Simulation summary

When perovskite BaTiO3 with 1 Y for Ti and 1 interstitial H in 8 formula units (lowest arrangement found, stress-free, space group P1, pseudocubic axes a ≤ b ≤ c, single domain at 0 K and fixed strain) is calculated with DFT (LDA) (remark: the same calculation in r2SCAN+rVV10 missed its lab check; the cell is polar, so this may be a frozen ferroelectric's response), the mean static relative permittivity is 48.5, the static dielectric constant along a is 77.3, the static dielectric constant along b is 41.5 and the static dielectric tensor component εcc is 26.7.
We ran DFT-PBEsol on W-doped rutile TiO₂ (2 W on Ti sites and 1 Ti vacancy per 16 formula units) (lowest-energy configuration found, zero stress, Fmm2, ideal rutile axes a ≤ b, single domain at 0 K, clamped strain) (remark: the same calculation in r2SCAN+rVV10 missed its lab check; a very soft mode makes the permittivity uncertain along one axis; functionals disagree on whether it's polar; the cell is polar, so this may be a frozen ferroelectric's response; undoped rutile TiO2 comes out much too soft) and found that its mean static relative permittivity is 390, its static dielectric constant along a is 301, its static dielectric constant along b is 301 and its static dielectric tensor component εcc is 570.
We ran r2SCAN+rVV10 on nitrogen-doped t-HfO₂ (P42/nmc), anion-site dopant fraction 3.12%, compensating oxygen-vacancy fraction 1.56% of O sites (epitaxially matched to polar-phase (001) at -2% in-plane biaxial strain, oriented to minimize its own energy, Hf₃₂O₆₁N₂ cell) (remark: this method missed its lab check; the tetragonal cell is distorted, and is tetragonal only on average) and found that its mean static dielectric constant at fixed strain is 33.9, its mechanically clamped static dielectric constant in the film's thickness direction, with the fourfold axis in that direction is 19.1, its smallest principal static relative permittivity, strain-clamped is 19.1, its middle eigenvalue of the static dielectric tensor at fixed strain is 35.9 and its largest eigenvalue of the static dielectric tensor at fixed strain is 46.9.
When HfO₂ (monoclinic, P21/c) with an overall Y cation-site occupancy of 12.5%, a compensating O-site vacancy fraction of 3.12% and dopants filling in sequence consecutive cation planes parallel to the polar phase's ac plane (σ = 0, Hf₂₈Y₄O₆₂ supercell) is calculated with r2SCAN+rVV10, the mean static dielectric constant at fixed strain is 17.2, the smallest principal static relative permittivity, strain-clamped is 14.9, the middle eigenvalue of the static dielectric tensor at fixed strain is 18.0 and the largest eigenvalue of the static dielectric tensor at fixed strain is 18.6.
When Al-Mo co-doped m-HfO₂ (P21/c), 6.25 cat% Al and 3.12 cat% Mo (zero stress, one Hf₂₉Al₂MoO₆₄ special quasirandom structure (SQS)) is calculated with DFT-PBEsol, the mean static dielectric constant at fixed strain is 19.0, the smallest principal static relative permittivity, strain-clamped is 15.6, the middle eigenvalue of the static dielectric tensor at fixed strain is 19.6 and the largest eigenvalue of the static dielectric tensor at fixed strain is 21.8.
We ran DFT (LDA) on BaZrO₃ in the perovskite structure with 1 In and 1 F substituting for Zr and O, respectively, per 8 f.u. (minimum-energy configuration among those sampled, fully optimized, Pm symmetry, a ≤ b ≤ c in pseudocubic notation, monodomain, clamped-cell response at 0 K) (remark: the same calculation in r2SCAN+rVV10 missed its lab check; the cell is polar, so this may be a frozen ferroelectric's response) and found that its mean static relative permittivity is 40.6, its static dielectric constant along a is 39.1, its static dielectric constant along b is 45.9 and its static dielectric tensor component εcc is 37.0.
When monoclinic (P21/c) HfO2 with La on 3.12% of the cation sites and V on 3.12% of the cation sites (stress-free, one quasi-random Hf30LaVO64 cell) is calculated with DFT-PBEsol, the mean static dielectric constant at fixed strain is 20.5, the smallest principal static relative permittivity, strain-clamped is 16.2, the middle eigenvalue of the static dielectric tensor at fixed strain is 21.6 and the largest eigenvalue of the static dielectric tensor at fixed strain is 23.6.
When Hf₀.₅Zr₀.₅O₂:(La,P) in the polar Pca2₁ phase, on 3.12% and 3.12% of cation sites respectively (zero stress, one Hf₁₅Zr₁₅LaPO₆₄ special quasirandom structure (SQS)) is calculated with r2SCAN+rVV10, the mean static dielectric constant at fixed strain is 23.9, the static dielectric constant along the long a axis at fixed strain is 20.5, the low-frequency dielectric constant along [010], clamped cell is 25.6 and the static dielectric constant parallel to the polarization axis c at constant strain is 25.7.
We ran DFT-PBEsol on Mg-Mo co-doped m-HfO₂ (P21/c), 3.12 cat% Mg and 3.12 cat% Mo (zero stress, one Hf₃₀MgMoO₆₄ special quasirandom structure (SQS)) and found that its mean static dielectric constant at fixed strain is 19.1, its smallest principal static relative permittivity, strain-clamped is 15.5, its middle eigenvalue of the static dielectric tensor at fixed strain is 19.8 and its largest eigenvalue of the static dielectric tensor at fixed strain is 21.9.
We ran r2SCAN+rVV10 with PBEsol's Born charges and ε∞ on (W, N) co-doped rutile TiO₂ with 1 W replacing Ti and 2 N replacing O in 16 formula units (lowest-energy configuration found, zero stress, Fmm2, ideal rutile axes a ≤ b, single domain at 0 K, clamped strain) (remark: this method missed its lab check; a very soft mode makes the permittivity uncertain along one axis; functionals disagree over twofold along one direction; the cell is polar, so this may be a frozen ferroelectric's response; undoped rutile TiO2 comes out much too soft) and found that its mean static relative permittivity is 680, its static dielectric constant along a is 870, its static dielectric constant along b is 870 and its static dielectric tensor component εcc is 295.
We ran DFT-PBEsol on perovskite KTaO3 with 4 Nb for Ta in 8 formula units (one quasi-random cell, stress-free, space group Cc, pseudocubic axes a ≤ b ≤ c, single domain at 0 K and fixed strain) (remark: the same calculation in r2SCAN+rVV10 missed its lab check; the cell is polar, so this may be a frozen ferroelectric's response; the soft mode is very sensitive to the pseudopotentials) and found that its mean static relative permittivity is 104, its static dielectric constant along a is 109, its static dielectric constant along b is 102 and its static dielectric tensor component εcc is 102.
When monoclinic (P21/c) Hf0.75Zr0.25O2 with Ge on 6.25% of the cation sites (stress-free, one quasi-random Hf23Zr7Ge2O64 cell) is calculated with DFT (r2SCAN), the mean static dielectric constant at fixed strain is 18.6, the smallest principal static relative permittivity, strain-clamped is 15.8, the middle eigenvalue of the static dielectric tensor at fixed strain is 19.0 and the largest eigenvalue of the static dielectric tensor at fixed strain is 21.0.
We ran hybrid DFT (HSE06) on monoclinic (P21/c) Hf0.5Zr0.5O2 with Si on 3.12% of the cation sites and Ce on 3.12% of the cation sites (stress-free, one quasi-random Hf15Zr15SiCeO64 cell) and found that its mean static dielectric constant at fixed strain is 18.2, its smallest principal static relative permittivity, strain-clamped is 15.5, its middle eigenvalue of the static dielectric tensor at fixed strain is 18.5 and its largest eigenvalue of the static dielectric tensor at fixed strain is 20.5.
When S-for-anion substituted P42/nmc Hf₀.₅Zr₀.₅O₂, 1.56% of the anion sites (zero stress, one Hf₁₆Zr₁₆O₆₃S special quasirandom structure (SQS)) is calculated with r2SCAN+rVV10 (remark: this method missed its lab check; linear only in small fields; functionals disagree widely), the mean static dielectric constant at fixed strain is 69.9, the smallest principal static relative permittivity, strain-clamped is 18.2, the middle eigenvalue of the static dielectric tensor at fixed strain is 85.7 and the largest eigenvalue of the static dielectric tensor at fixed strain is 105.7.
We ran DFT (LDA) on a (111) superlattice of perovskite BaTiO3 and BaZrO3 (3 and 1 cation planes in turn, stress-free, space group Cm, pseudocubic axes a ≤ b ≤ c, single domain at 0 K and fixed strain) (remark: the same calculation in r2SCAN+rVV10 missed its lab check; functionals give different space groups; the cell is polar, so this may be a frozen ferroelectric's response) and found that its mean static relative permittivity is 273, its static εr normal to the layers is 175, its static dielectric constant along a is 348, its static dielectric constant along b is 348 and its static dielectric tensor component εcc is 124.
We ran DFT (LDA) on polar orthorhombic (Pca21) Hf0.75Zr0.25O2 with Ba on 6.25% of the cation sites and compensating vacancies on 3.12% of the O sites (stress-free, one quasi-random Hf23Zr7Ba2O62 cell) and found that its mean static dielectric constant at fixed strain is 22.3, its static dielectric constant along the long a axis at fixed strain is 20.5, its low-frequency dielectric constant along [010], clamped cell is 22.8 and its static dielectric constant parallel to the polarization axis c at constant strain is 23.7.
We ran hybrid DFT (HSE06) on ZrO₂:(La,Cl) in the polar Pca2₁ phase, 6.25% cation-site La and 3.12% anion-site Cl (zero stress, one Zr₃₀La₂O₆₂Cl₂ special quasirandom structure (SQS)) and found that its mean static dielectric constant at fixed strain is 26.4, its static dielectric constant along the long a axis at fixed strain is 22.5, its low-frequency dielectric constant along [010], clamped cell is 28.3 and its static dielectric constant parallel to the polarization axis c at constant strain is 28.5.
We ran DFT-PBEsol on an anatase cell of 16 TiO₂ units with 1 Be and 2 Sb occupying Ti positions (lowest in energy of the arrangements tried, relaxed to σij = 0, P1 space group, ideal anatase frame with a ≤ b, one domain, fixed-strain response at 0 K) (remark: the same calculation in r2SCAN+rVV10 missed its lab check; the cell is polar, so this may be a frozen ferroelectric's response) and found that its mean static relative permittivity is 41.2, its static dielectric constant along a is 58.1, its static dielectric constant along b is 42.6 and its static dielectric tensor component εcc is 22.9.
When polar orthorhombic (Pca21) Hf0.25Zr0.75O2 with Sc on 12.5% of the cation sites and compensating vacancies on 3.12% of the O sites (stress-free, one quasi-random Zr21Hf7Sc4O62 cell) is calculated with DFT (r2SCAN), the mean static dielectric constant at fixed strain is 28.9, the static dielectric constant along the long a axis at fixed strain is 21.1, the low-frequency dielectric constant along [010], clamped cell is 26.6 and the static dielectric constant parallel to the polarization axis c at constant strain is 39.0.
We ran DFT (r2SCAN) on HfO₂:Tm (Pca2₁, 6.25% cation-site substitution, 1.56% of O sites vacant for charge balance) (zero stress, one Hf₃₀Tm₂O₆₃ special quasirandom structure (SQS)) and found that its mean static dielectric constant at fixed strain is 21.5, its static dielectric constant along the long a axis at fixed strain is 19.0, its low-frequency dielectric constant along [010], clamped cell is 23.0 and its static dielectric constant parallel to the polarization axis c at constant strain is 22.5.
When tetragonal P42/nmc ZrO₂ with Nd substituting 6.25% of the cation sites and charge-compensating vacancies on 1.56% of the O sites (coherent with the (111) plane of the polar phase at +2% biaxial strain, in its own most stable orientation, one SQS supercell (Zr₃₀Nd₂O₆₃)) is calculated with r2SCAN+rVV10 (remark: this method missed its lab check; the tetragonal cell is distorted, and is tetragonal only on average; linear only in small fields), the mean static dielectric constant at fixed strain is 58.2, the static permittivity normal to the film at fixed strain, with its fourfold axis at about 55° to the film's normal is 36.8, the smallest principal static relative permittivity, strain-clamped is 20.9, the middle eigenvalue of the static dielectric tensor at fixed strain is 35.7 and the largest eigenvalue of the static dielectric tensor at fixed strain is 117.9.
We ran DFT-PBEsol on Ti-site-substituted CaTiO₃ in the perovskite structure (1 C per 8 f.u.) (at zero stress, P1 phase, pseudocubic a ≤ b ≤ c, monodomain, 0 K, strain held fixed) (remark: the same calculation in r2SCAN+rVV10 missed its lab check; the cell is polar, so this may be a frozen ferroelectric's response; r2SCAN+rVV10 overestimates undoped CaTiO3's permittivity) and found that its mean static relative permittivity is 96.7, its static dielectric constant along a is 80.8, its static dielectric constant along b is 102 and its static dielectric tensor component εcc is 108.
We ran DFT (LDA) on the Ruddlesden-Popper phase Ba₄Ti₃O₁₀ (monodomain I4/mmm phase under (001) epitaxial strain of -2%, referred to ideal Ruddlesden-Popper axes a ≤ b, fixed-strain response at 0 K) (remark: the same calculation in r2SCAN+rVV10 missed its lab check; functionals disagree on whether it's polar; the soft mode is very sensitive to the pseudopotentials) and found that its mean static relative permittivity is 103, its out-of-plane ε(0) is 53.5, its static dielectric constant along a is 128, its static dielectric constant along b is 128 and its static dielectric tensor component εcc is 53.5.
We ran r2SCAN+rVV10 with PBEsol's Born charges and ε∞ on SrTiO₃ in the perovskite structure with 2 Nd and 2 Al substituting for Sr and Ti, respectively, per 8 f.u. (single SQS, zero stress, Cm, pseudocubic a ≤ b ≤ c, monodomain, 0 K, clamped) (remark: this method missed its lab check; a very soft mode makes the permittivity uncertain along one axis; functionals disagree on whether it's polar; the cell is polar, so this may be a frozen ferroelectric's response; omits the quantum motion that keeps real SrTiO3 non-polar) and found that its mean static relative permittivity is 184, its static dielectric constant along a is 325, its static dielectric constant along b is 114 and its static dielectric tensor component εcc is 114.